Calculated properties

With r²SCAN, we obtain for the (100) facet of Na4P4O8N4H4·2H2O (C2/c) (half a layer of Na2H2 termination above O, from the bulk band edges) an EA of -0.55 eV.
With HSE06, we obtain for the (101) facet of BaSn2S4 (Pnma) (half a layer of Sn termination above 2 S, from the bulk band edges) an EA of 3.04 eV.
Calculations on the (010) surface of La3SiN4F (Pnma) (ending in La over N, from the bulk band edges) with r²SCAN yield an EA of 0.07 eV.
Calculations on the (001) facet of silicon dioxide (P21/c) (O termination above SiO, from the bulk band edges) with HSE06 yield an EA of 1.02 eV. Experimentally, SiO2 (phase not stated) has an electron affinity of 0.9 eV.
Calculations on the (0001) facet of BaCa2V2O8 (R-3) (Ca termination above 3 O, from the bulk band edges) with HSE06 yield an EA of 1.12 eV.
With r²SCAN+U, we obtain for the (010) facet of CaV2O4 (P21/c) (O termination above O and Ca, from the bulk band edges) an EA of 3.09 eV.
With HSE06, we obtain for the (111) facet of Ti6Ga2O (Fm-3m) (O termination above Ti3Ga, from the bulk band edges) an EA of 4.39 eV.
With HSE06, we obtain for the (001) surface of SrV3O7 (Pmmn) (ending in Sr over 2 O, O and 2 V, from the bulk band edges) an EA of 0.47 eV.
With r²SCAN, we obtain for the (0001) facet of Ba2InRuO6 (P-3m1) (half a layer of In termination above 3 O, from the bulk band edges) an EA of 3.47 eV.
With r²SCAN+rVV10, we obtain for the (001) facet of silver indium ditelluride (I-42d) (half a layer of Te termination above AgIn, from the bulk band edges) an EA of 4.09 eV.
With HSE06, we obtain for the (021) facet of YAl7N8 (Cm) (Al4N3 termination above N, from the bulk band edges) an EA of 1.90 eV.
With HSE06, we obtain for the (100) facet of potassium perbromate (Pnma) (O termination above K, from the bulk band edges) an EA of 2.80 eV.
Calculations on the (01-12) facet of calcite-type scandium orthoborate (half a layer of O termination above half a layer of BO, half a layer of O and Sc, from the bulk band edges) with HSE06 yield an EA of 2.94 eV.
With r²SCAN+rVV10, we obtain for the (010) facet of C24H22Na2O12P4 (P-1) (O (out of CO) termination above H, from the bulk band edges) an EA of 3.70 eV.
With r²SCAN, we obtain for the (011) facet of SrZr(PO4)2 (P-1) (O (out of 3 O) termination above 2 O (out of 3 O) and O, from the bulk band edges) an EA of 3.38 eV.
Calculations on the (11-20) facet of cadmium(II) sulfide (P63mc) (CdS termination above CdS, from the bulk band edges) with HSE06 yield an EA of 4.51 eV. In the lab, CdS (wurtzite, P63mc) shows an electron affinity of 4.73 eV.
Calculations on the (12-32) surface of Ba3LaInO6 (R-3c) (ending in half a plane of La2O2 over O, Ba and 2 O, from the bulk band edges) with HSE06 yield an EA of -0.01 eV.
Calculations on the (103) surface of Ag3InGa2Se6 (I-4) (ending in 3 Se over In2Ga, from the bulk band edges) with r²SCAN+rVV10 yield an EA of 5.00 eV.
Calculations on the (101) facet of C12H24Br2FeN24O6 (P-1) (N (out of 4 N) termination above H (out of HN2), C, N (out of HNBr) and H, from the bulk band edges) with HSE06 yield an EA of 3.71 eV.
With HSE06, we obtain for the (01-1) facet of BaCr2(P2O7)2 (P-1) (O (out of CrO) termination above Cr (out of CrO) and O, from the bulk band edges) an EA of 2.50 eV.
Calculations on the (010) surface of Ba3Al2Se6 (C2/c) (ending in Ba over 2 Se, from the bulk band edges) with r²SCAN+rVV10 yield an EA of 1.02 eV.
With HSE06, we obtain for the (120) facet of PtSnS (Pca21) (Pt termination above Sn2S2, from the bulk band edges) an EA of 4.41 eV.
Calculations on the (10-4) surface of CaFeF5 (P21/c) (ending in 2 F over CaFeF, from the bulk band edges) with HSE06 yield an EA of 4.13 eV.
With HSE06, we obtain for the (011) facet of AgAlSeS (I212121) (Ag termination above Se, from the bulk band edges) an EA of 3.65 eV.